{"compound": "tetragonal Zn3Zr2Hf", "space_group": "P4/mmm, no. 123", "system": "(110) face, 7.0 Å film", "method": "r²SCAN", "avg. NN distance rNN [Å]": 2.831, "height difference between the highest and lowest nuclei in the film [Å]": 4.799, "minimum atomic pair distance r_min [Å]": 2.791}
{"compound": "cubic GaFeMnMo", "space_group": "F-43m, no. 216", "system": "(110) face, 6.1 Å film", "method": "GGA-PBEsol", "avg. NN distance rNN [Å]": 2.451, "height difference between the highest and lowest nuclei in the film [Å]": 4.573, "minimum atomic pair distance r_min [Å]": 2.401}
{"compound": "Zn3MgO4", "system": "slab cut parallel to the (100) plane, about 11 Å thick, with Cd for the outermost Zn", "method": "GGA-PBEsol", "avg. NN distance rNN [Å]": 2.092, "thickness between the outermost atoms [Å]": 9.272, "distance from a substituent to the closest unsubstituted atom of the slab [Å]": 2.130}
{"compound": "rhombohedral Cu2Pt2Co", "space_group": "R3m, no. 160", "system": "(11-20) face, 8.0 Å film", "method": "GGA-PBEsol", "avg. NN distance rNN [Å]": 2.487, "height difference between the highest and lowest nuclei in the film [Å]": 6.670, "minimum atomic pair distance r_min [Å]": 2.305}
{"compound": "trigonal ZnCdBa2O2S2", "space_group": "P3m1, no. 156", "system": "(11-20) face, 8.2 Å film", "method": "HSE", "avg. NN distance rNN [Å]": 2.193, "height difference between the highest and lowest nuclei in the film [Å]": 6.507, "minimum atomic pair distance r_min [Å]": 1.839}
{"compound": "tetragonal BiSrSe2F", "space_group": "P4/nmm, no. 129", "system": "freestanding sheet, 1 layer", "method": "HSE06+D3", "avg. NN distance rNN [Å]": 2.630, "thickness between the outermost atoms [Å]": 11.69, "unit cell dimension a [Å]": 4.113}
{"compound": "rhombohedral CuRh3", "space_group": "R-3m, no. 166", "system": "(11-20) face, 6.7 Å film", "method": "r²SCAN", "avg. NN distance rNN [Å]": 2.548, "height difference between the highest and lowest nuclei in the film [Å]": 5.137, "minimum atomic pair distance r_min [Å]": 2.509}
{"compound": "orthorhombic Fe7Mn", "space_group": "Cmmm, no. 65", "system": "(100) face, 5.6 Å film", "method": "GGA-PBEsol", "avg. NN distance rNN [Å]": 2.379, "height difference between the highest and lowest nuclei in the film [Å]": 4.630, "minimum atomic pair distance r_min [Å]": 2.336}
{"compound": "UNi2Sn", "space_group": "Fm-3m", "system": "(110) surface, 4.5 Å film", "method": "GGA-PBEsol", "avg. NN distance rNN [Å]": 2.596, "height difference between the highest and lowest nuclei in the film [Å]": 2.913, "minimum atomic pair distance r_min [Å]": 2.595}
{"compound": "monoclinic Cu2Ni7La3", "space_group": "C2/m, no. 12", "system": "(100) face, 8.2 Å film", "method": "r²SCAN", "avg. NN distance rNN [Å]": 2.530, "height difference between the highest and lowest nuclei in the film [Å]": 7.123, "minimum atomic pair distance r_min [Å]": 2.404}
{"compound": "CoPt5", "space_group": "P-62m", "system": "(10-10) surface, 8.2 Å film", "method": "r²SCAN", "avg. NN distance rNN [Å]": 2.629, "height difference between the highest and lowest nuclei in the film [Å]": 6.625, "minimum atomic pair distance r_min [Å]": 2.612}
{"compound": "Pt2Ag3", "space_group": "I4/mmm", "system": "(001) surface, 10.3 Å film", "method": "r²SCAN", "avg. NN distance rNN [Å]": 2.798, "height difference between the highest and lowest nuclei in the film [Å]": 8.236, "minimum atomic pair distance r_min [Å]": 2.798}